## reaction Hf(N(CH3)2)N* + H* → HfN* + HN(CH3)2* on Hf/N-terminated HfN(100)
rev-vdW-DF2 results
remark: the program warned about an electronic state; the saddle is only one stage's, and another may be higher; DFT didn't follow the whole path
breaking Hf-N bond distance at the TS: 2.65 Å
d(N–H) at the transition state for the incipient bond: 1.04 Å
absolute value of the transition-state imaginary frequency, frozen slab: 93 1/cm
Q_ads^TS (Bader, net): -0.30 e
zero-point energy contribution to the forward activation barrier: 0.17 eV

## missing O atom with H added, near the boundary of amorphous Al2O3 on amorphous InGaZnO4, in the amorphous InGaZnO4, 0.2 Å away from interface 1
r²SCAN results
remark: one site in one model; one charge is only metastable; the passivant doesn't stay bonded at the defect; its depth differs with its charge; the same calculation in HSE06 missed its lab check
+3/+2 trap level above the valence band edge of amorphous InGaZnO4: 2.91 eV